DFT results

Crystal	Symmetry	System	Functional	Remark	Result
gaseous Ir(cod)	-	name: (1,5-cyclooctadiene)iridium	ωB97M-V//ωB97X-D3(BJ)	-	Ir 5d character of the orbital vacated on vertical ionization 55 %; C 2p character of the orbital vacated on vertical ionization 34 %; proportion of the orbital losing an electron on vertical ionization that is not described by the free atoms' occupied shells 7 %; r.m.s. radius of the orbital that loses an electron on vertical ionisation 1.7 angstrom
isolated neutral Cr–Fe atom pair	-	minimum-energy electronic state among those found	scalar-relativistic r²SCAN	-	energy of the next electron configuration found above the lowest at 0.2 Å separation 0.05 eV; energy of the next electron configuration found above the lowest at 0.25 Å separation 0.79 eV; energy of the next electron configuration found above the lowest at 0.6 Å separation 0.96 eV; energy of the next electron configuration found above the lowest at 0.7 Å separation 0.78 eV; energy of the next electron configuration found above the lowest at 0.8 Å separation 0.13 eV; energy of the next electron configuration found above the lowest at 0.9 Å separation 0.05 eV
single Sc adatom on L12-Al₃Sc(211) with mixed Al/Sc termination	-	non-reconstructed surface, lowest-γ termination	PBEsol + transition-state theory with r²SCAN vibrations	the same calculation in r2SCAN missed its lab check on pure metals' adatoms; a lower path may exist	lg D_defect (D in cm²/s, 300 °C, ⊥ [011̄]) -14.7; log10 of the surface mass-transport diffusivity δD (cm³/s) at 100 °C across [011̄], stoichiometric crystal -48.5; log10 of the surface mass-transport diffusivity δD (cm³/s) at 300 °C across [011̄], stoichiometric crystal -34.4; log10 of the surface mass-transport diffusivity δD (cm³/s) at 400 °C across [011̄], stoichiometric crystal -30.6
α-Al₂O₃	R3̄c	C_O–C_Al pair, charge -3, atom: C with 1 C at 1.25 Å and 3 Al at 1.96 to 2.11 Å, part of the defect	r2SCAN	-	net Bader charge on C in the ground state -0.74 e
amorphous indium gallium zinc oxide with an atomic ratio of In:Ga:Zn = 1:2:1	-	O atom (neighbours Ga at 1.89 Å (which has 4 O), Ga at 1.89 Å (4 O), Ga at 1.98 Å (5 O)), quenched, defect-free, sample ID 3, 1 eV broadening applied, energy calibrant: measured ZnO peak	LAK with a full core hole on r²SCAN geometries	not checked against measurements; a learned potential made the glass	absolute height of the 1st of 3 peaks in the oxygen K-edge absorption spectrum 1.17 Mb; X-ray absorption cross-section σ at the 2nd of 3 O K-edge peaks 0.95 Mb; σ_abs at the 3rd of 3 O K-edge peaks 0.47 Mb
cleavage of the Si–N bond by H₃PO₄ in water for the Si(CH₃)₂(NH₂)-NHSiH₃ cluster model of SiCN	-	1 M etchant, 3 more waters treated explicitly, associative channel	r²SCAN-D4/SMD//B3LYP-D4	this method missed its lab check; the change with temperature is unreliable; ωB97M-V's Si-N barriers are far below those from measured etch rates	lg(k/s⁻¹) per bond from Eyring theory at 80 °C and c(etchant) = 1 mol/L 8.0; lg(k/s⁻¹) per bond from Eyring theory at 160 °C and c(etchant) = 1 mol/L 8.1
GaCl₃ on hydroxylated wurtzite ZnO (101̄0) with 3.0 on-top OH, 3.0 bridging OH and 3.0 co-adsorbed H₂O molecules per nm²	-	molecular adsorption, coverage 0.75 nm⁻²	r²SCAN+rVV10	a bond of the surface opens	slab deformation energy 0.91 eV; adsorbate contribution to the deformation energy 0.55 eV; interaction energy between the deformed adsorbate and the deformed surface -3.59 eV; non-local van der Waals contribution to the adsorption energy -0.35 eV; ΔE_ZPE on adsorption 0.02 eV; highest harmonic vibrational frequency of the adsorbate 412 cm^-1
gas-phase dissociation Ta(OMe)5⁻ → Ta(OMe)4 + OCH3⁻	-	-	ωB97M-V//ωB97X-D3(BJ)	not checked against measurements; the ion is at best metastable	ΔE of dissociation at 0 K 2.77 eV